DFT results

According to AM05, InN (space group F-43m) has a bulk modulus of 133 GPa. Measurements on InN (wurtzite, P63mc) find a bulk modulus of 125.5 GPa (fitted with unusually high pressure derivative 12.7, angle-dispersive X-ray diffraction).

According to MACE-MPA-0+D3(BJ) (machine-learned potential), Sc3In2N5 (space group C2/m, monoclinic) has a bulk modulus of 190 GPa.

At the PBEsol+D3 level, Ga4TeSSe2 (space group P3m1, trigonal) shows a bulk modulus of 33 GPa.

According to SevenNet-l3i5 (machine-learned potential), Sr2AgO4 (space group I4/mmm, tetragonal) has a bulk modulus of 100 GPa.

According to MACE-MPA-0 (machine-learned potential), Mg2SiGeO6 (space group Cm, monoclinic) has a bulk modulus of 141 GPa.

At the RPBE level, aluminum nitride (AlN) (space group Fm-3m, cubic) shows a bulk modulus of 243 GPa. Experiment gives AlN (Fm-3m) a bulk modulus of 221 GPa (rocksalt).

According to SevenNet-l3i5 (machine-learned potential), Ca2Ir2SO5 (space group Cm) has a bulk modulus of 124 GPa.

At the PBE level, Hg2As3I (space group C2/c, monoclinic) shows a bulk modulus of 33 GPa.

At the PET-OMat-S (machine-learned potential) level, Ni6Al7In2 (space group R3, rhombohedral) shows a bulk modulus of 123 GPa.

At the SevenNet-0 (machine-learned potential) level, iron palladium (FePd) (space group P6_3/mmc, hexagonal) shows a bulk modulus of 130 GPa.

According to PET-MAD-S 1.6 (machine-learned potential), Ta2Mo (space group Fmmm, orthorhombic) has a bulk modulus of 152 GPa.

According to PET-OMat-S (machine-learned potential), ZrNb2Ga9 (space group C2/m, monoclinic) has a bulk modulus of 112 GPa.

According to PET-OMat-S (machine-learned potential), In2Ga2AlPAs4 (space group Cm, monoclinic) has a bulk modulus of 58 GPa.

At the MEAM (force field) level, Fe (space group Fm-3m) shows a bulk modulus of 172 GPa. When Fe (Im-3m) is measured, the bulk modulus is 168.3 GPa (isothermal).

At the PET-MAD-S 1.6 (machine-learned potential) level, LaWB4 (space group Cmmm) shows a bulk modulus of 183 GPa.

At the PET-OMat-S (machine-learned potential) level, Li3AgBe4P4 (space group I4mm, tetragonal) shows a bulk modulus of 71 GPa.